DFT results

[transition-state theory on HSE06-D3(BJ)//r2SCAN+rVV10] amorphous SiO2 with 4.1 OH per nm², reaction O-H* + Si(OEt)4 → O-Si(OEt)3* + EtOH (first ligand exchange), 1.45 nm² cell (remark: r2SCAN+rVV10 missed its lab check on barriers; one patch of a glass that a learned potential made): log₁₀ of the first-order rate constant for reaction from the adsorbed state, in s⁻¹, at 100 °C = -6.6, log₁₀ of the first-order rate constant for reaction from the adsorbed state, in s⁻¹, at 200 °C = -2.6, log₁₀ of the first-order rate constant for reaction from the adsorbed state, in s⁻¹, at 300 °C = 0.1, log₁₀ of the first-order rate constant for reaction from the adsorbed state, in s⁻¹, at 400 °C = 2.0
[DD-PBE0] self-trapped hole center in the peroxide configuration (q = +2) in a-InGaZnO4 (quench rate 3 K ps⁻¹), within a few Å of a VBM O site (initial bond lengths: O–Ga 1.82 Å, O–Zn 1.89 and 1.90 Å), EF = E_CBM, vs. defect-free film (remark: a learned potential made the glass; not checked against measurements, and a related check on crystals missed; one site in one model): energy of formation for charge state +2 = 4.25 eV
[scalar-relativistic r2SCAN] two-atom system of uncharged O and Tl in free space, lowest state found, V(r)/(Z_1Z_2e²/4πε_0r) (remark: not checked against measurements; lacks spin-orbit coupling, which matters here): φ(r = 1.4 Å) = 0.000994, φ(r = 1.5 Å) = 0.000338, φ(r = 1.6 Å) = -9.82e-05, φ(r = 1.8 Å) = -0.000555
[transition-state theory on r2SCAN+rVV10] bare TiN(100), reaction WCl5 → WCl4* + Cl*, 1.16 nm² cell, gas at 10 Pa (remark: this method missed its lab check on sticking probabilities): Arrhenius activation energy of the reaction from the adsorbed state at 250 °C = 0.93 eV, log10 of the pre-exponential factor for the reaction from the adsorbed state in s⁻¹ at 250 °C = 12.8, log k (base 10, k in s⁻¹) for the surface reaction from the adsorbed state at 250 °C = 3.8, log10(k_rev/s⁻¹) at 250 °C = 2.7, base-10 logarithm of the per-site forward rate in s⁻¹ at 250 °C, assuming no reverse reaction = 3.6
[optB88-vdW//r2SCAN+rVV10] (110) face of molybdenum with a half monolayer of atomic oxygen adsorbed in threefold hollow positions (2×1 periodicity), reaction Hf(NMe2)4 → HfC6H18N3* + C2H6N* (Hf(NMe2)4 = tetrakis(dimethylamido)hafnium), slab cell with a surface area of 1.12 nm² (remark: not checked against measurements): ΔEr for forming the adsorbed products from the non-interacting reactants, with the surface annealed = -3.15 eV
[RPBE//r2SCAN+rVV10] Si(110) surface with each topmost Si atom bonded to one H atom, etch step (*Si)(*SiH)2SiH + H2O(g) → (*Si)(*SiH)2Si(OH) + H2(g) (H2O replacing H), 1.25 nm² slab model (remark: r2SCAN+rVV10 missed its lab check on barriers): reaction barrier measured from the adsorbed initial state = 1.74 eV, TS energy relative to isolated reactants = 1.79 eV, Ea,rev (from adsorbed products) = 2.14 eV, largest forward energy span between any two states of the reaction profile, including desorption = 1.79 eV
[HSE06] β-Si3N4, Al replacing Si, charge 0, spin 1/2, about Cs symmetry, nucleus: Al with 4 N at 1.81 to 1.91 Å, part of the defect, 1.91 Å from the atom with the most spin (remark: the isotropic part lacks core polarization): ²⁷Al Fermi contact coupling A_iso = -19.2 MHz, ²⁷Al anisotropic hyperfine constant b (A∥ = a + 2b) = 0.44 MHz
[ωB97M-V//r2SCAN+rVV10] amorphous HfO2 (6.7 F nm⁻²), etch step *HfF4 + HF(g) → *HfF4-F + H (on 1 O) (HF splitting its H-F bond), initial first coordination shell of one Hf: O at 1.96, 2.03, 2.03 Å and F at 2.16, 2.18, 2.25, 2.43 Å, in-plane cell area 1.19 nm² (remark: not checked against measurements; a barrierless path may exist; a higher saddle may lie on the way; one patch of a glass that a learned potential made; one site of one small amorphous model; other bonds change too; the product isn't quite the equation's; the saddle covers only a later part of the step; the saddle covers only part of the step; the surface is metastable, as it has a lower form): barrier height for the reverse reaction = 0.19 eV